First-principles data

amorphous InGaZnO4, O atom (neighbours Ga at 1.85 Å (which has 3 O), Ga at 1.90 Å (4 O), In at 2.19 Å (5 O); 3.07 Å from the defect) at an O vacancy (charge +1; the missing O was bonded to 1 In, 1 Ga and 2 Zn; nearest metals Ga at 1.9 Å, Zn at 2.2 Å, Zn at 2.3 Å, In at 2.5 Å and Zn at 3.3 Å) | LAK on r²SCAN geometries (remark: not checked against measurements; a learned potential made the glass; it may ionize in a larger cell; this form is never the stable one in HSE06) | isotropic ¹⁷O hyperfine constant a$_{iso}$: -68.9 MHz | smallest-magnitude ¹⁷O A-tensor principal component: -60.9 MHz | intermediate-magnitude principal value of the ¹⁷O hyperfine tensor: -61.0 MHz | largest-magnitude principal value of the ¹⁷O hyperfine tensor: -84.9 MHz